compound; system; method; remark; result
hydrogenated amorphous silicon carbide (SiC:H) with 42% H (modelled as Si40C44H60); reaction Si-C + HBr → Si-Br + H-C of one molecule with one Si-C bond, at one 1.92 Å bond picked as typical, with the attacked Si bonded to 4 C, and the leaving C to 2 H and 2 Si at angles of 103°, 109° and 120° to the bond; transition-state theory on r2SCAN+rVV10; "not checked against measurements; the glass is a bond-switching model; other bonds change too; the highest of 2 saddles; a higher saddle may lie on the way; no tunnelling or back reaction"; log10 of the prefactor in s⁻¹ (including the zero-point term, 900 °C) 13.3
non-crystalline GeS₂; reaction S-S + NH3 → S-NH2 + H-S of one molecule with one S-S bond, at one 2.06 Å bond picked as typical, with the attacked S bonded to 2 S, and the leaving S to 1 S and 1 Ge at an angle of 96° to the bond; transition-state theory on r2SCAN+rVV10; "not checked against measurements; a learned potential made the glass; no tunnelling or back reaction"; "log10 of the prefactor in s⁻¹ (including the zero-point term, 25 °C) 13.7; log10 of the rate constant in s⁻¹ (once the molecule is beside the bond, 400 °C) -0.7; log10 of the rate per bond in s⁻¹ (in equilibrium with the gas at 1 bar, 400 °C) -4.5; log10 of the prefactor in s⁻¹ (including the zero-point term, 400 °C) 12.4; log10 of the rate constant in s⁻¹ (once the molecule is beside the bond, 900 °C) 4.4; log10 of the rate per bond in s⁻¹ (in equilibrium with the gas at 1 bar, 900 °C) -0.3"
amorphous silicon oxycarbide with 9% C and no H (modelled as Si42C10O64); reaction Si-O + CH3OH → Si-OCH3 + H-O of one molecule with one Si-O bond, at one 1.66 Å bond picked as typical, with the attacked Si bonded to 3 O and 1 C, and the leaving O to 2 Si at an angle of 129° to the bond; transition-state theory on r2SCAN+rVV10; "not checked against measurements; the glass is a bond-switching model; no tunnelling or back reaction"; "log10 of the prefactor in s⁻¹ (including the zero-point term, 25 °C) 12.5; log10 of the rate constant in s⁻¹ (once the molecule is beside the bond, 400 °C) -6.0; log10 of the rate per bond in s⁻¹ (in equilibrium with the gas at 1 bar, 400 °C) -9.3; log10 of the prefactor in s⁻¹ (including the zero-point term, 400 °C) 11.6; log10 of the rate constant in s⁻¹ (once the molecule is beside the bond, 900 °C) 1.2; log10 of the rate per bond in s⁻¹ (in equilibrium with the gas at 1 bar, 900 °C) -3.7"
OSG (SiCOH) with one methyl group per three Si atoms (modeled as Si₃₀C₁₀O₅₅H₃₀); reaction Si-CH3 + CH3OH → Si-OCH3 + CH4 of one molecule with one Si-CH3 bond, one bond chosen as representative, 1.84 Å long, coordination 3 O + 1 C at the attacked Si and 3 H + 1 Si at the leaving C, angles to the bond at that C 109°, 111°, 112°; transition-state theory on r2SCAN+rVV10; "not checked against measurements; the glass is a bond-switching model; no tunnelling or back reaction"; log10 of the prefactor in s⁻¹ (including the zero-point term, 900 °C) 13.1
amorphous SiO₂ (OH/Si = 1/6, modeled as Si₃₆O₇₅H₆); reaction Si-O + CH3OH → Si-OCH3 + H-O of one molecule with one Si-O bond, one typical bond, r = 1.61 Å, θ(Si–O–Si) = 156°, nearest neighbors of attacked Si: 4 O, of leaving O: 2 Si; transition-state theory on r2SCAN+rVV10; "not checked against measurements; the glass is a bond-switching model; no tunnelling or back reaction"; "log10 of the prefactor in s⁻¹ (including the zero-point term, 25 °C) 14.4; log10 of the rate constant in s⁻¹ (once the molecule is beside the bond, 400 °C) -1.7; log10 of the rate per bond in s⁻¹ (in equilibrium with the gas at 1 bar, 400 °C) -7.4; log10 of the prefactor in s⁻¹ (including the zero-point term, 400 °C) 13.3; log10 of the rate constant in s⁻¹ (once the molecule is beside the bond, 900 °C) 4.4; log10 of the rate per bond in s⁻¹ (in equilibrium with the gas at 1 bar, 900 °C) -2.4"
silicon-rich a-SiN:H ([H] = 13 at.%, cell composition Si₅₂N₅₆H₁₆); reaction Si-Si + H2 → Si-H + H-Si of one molecule with one Si-Si bond, attack on one representative Si center with 1 H, 2 N and 1 Si neighbors, breaking its 2.37 Å bond to Si with 2 N and 2 Si neighbors at 105°, 115° and 124° to that bond; transition-state theory on r2SCAN+rVV10; "not checked against measurements; the glass is a bond-switching model; other bonds change too; the highest of 2 saddles; rough, as the saddle's unstable mode wasn't resolved; a higher saddle may lie on the way; no tunnelling or back reaction"; "log10 of the prefactor in s⁻¹ (including the zero-point term, 25 °C) 13.9; log10 of the rate constant in s⁻¹ (once the molecule is beside the bond, 400 °C) 9.1; log10 of the rate per bond in s⁻¹ (in equilibrium with the gas at 1 bar, 400 °C) -10.9; log10 of the prefactor in s⁻¹ (including the zero-point term, 400 °C) 13.3; log10 of the rate constant in s⁻¹ (once the molecule is beside the bond, 900 °C) 10.7; log10 of the rate per bond in s⁻¹ (in equilibrium with the gas at 1 bar, 900 °C) -3.5"